DFT results

Compound & Space group & Case & Functional & Remark & Result \\
\hline
Mo2SeS3 & Pm & sheet, 1 layer & HSE06+D3 & - & mean nearest-neighbour (NN) spacing 2.401 Å; separation of the outermost nuclei along the surface normal 3.251 Å; a-axis length 3.168 Å; cell length b 5.484 Å \\
Cd3MgSeTe3 (11-20) & P3m1, trigonal & 6.8 Å film & HSE06 & - & mean nearest-neighbour (NN) spacing 2.707 Å; height difference between the highest and lowest nuclei in the film 5.029 Å; separation of the closest pair of atoms 2.579 Å \\
Rh3Nb (311) & Pm-3m, cubic & 5.8 Å film & r2SCAN & - & mean nearest-neighbour (NN) spacing 2.589 Å; height difference between the highest and lowest nuclei in the film 4.558 Å; separation of the closest pair of atoms 2.526 Å \\
Fe4Mn3 (11-20) & R3m, rhombohedral & 6.1 Å film & PBEsol & not the ground state; doubtful & mean nearest-neighbour (NN) spacing 2.391 Å; height difference between the highest and lowest nuclei in the film 4.876 Å; separation of the closest pair of atoms 2.369 Å \\
InZr2 (10-10) & P63/mmc, hexagonal & 8.7 Å film & r2SCAN & - & mean nearest-neighbour (NN) spacing 2.897 Å; height difference between the highest and lowest nuclei in the film 7.358 Å; separation of the closest pair of atoms 2.886 Å \\
LaRb3Cl6 (010) & C2/m, monoclinic & 8.0 Å film & HSE06 & - & mean nearest-neighbour (NN) spacing 2.912 Å; height difference between the highest and lowest nuclei in the film 6.667 Å; separation of the closest pair of atoms 2.705 Å \\
Al4CuIr3 (110) & P4/mmm, tetragonal & 8.4 Å film & r2SCAN & - & mean nearest-neighbour (NN) spacing 2.536 Å; height difference between the highest and lowest nuclei in the film 6.604 Å; separation of the closest pair of atoms 2.498 Å \\
Pt2BaAsSb (010) & P21/m, monoclinic & 6.9 Å film & r2SCAN & - & mean nearest-neighbour (NN) spacing 2.712 Å; height difference between the highest and lowest nuclei in the film 4.971 Å; separation of the closest pair of atoms 2.437 Å \\
CrCaO3 & - & (001) film, about 8 Å thick, with S for the outermost O & PBEsol & - & mean nearest-neighbour (NN) spacing 1.985 Å; separation of the outermost nuclei along the surface normal 8.891 Å; distance from a substituted site to the nearest host atom in the film 2.359 Å \\
HfTaVC2 & R3m & (11-20) surface, 9.3 Å film & r2SCAN & - & mean nearest-neighbour (NN) spacing 2.069 Å; height difference between the highest and lowest nuclei in the film 7.985 Å; separation of the closest pair of atoms 1.950 Å \\
ZnSrBaP2 (100) & Cmc21, orthorhombic & 6.4 Å film & r2SCAN & - & mean nearest-neighbour (NN) spacing 2.644 Å; height difference between the highest and lowest nuclei in the film 6.141 Å; separation of the closest pair of atoms 2.249 Å \\
BiZrHfSb & - & (11-20) film, about 10 Å thick, with Pb for the outermost Bi & PBEsol & - & mean nearest-neighbour (NN) spacing 2.822 Å; separation of the outermost nuclei along the surface normal 8.822 Å; distance from a substituted site to the nearest host atom in the film 2.920 Å \\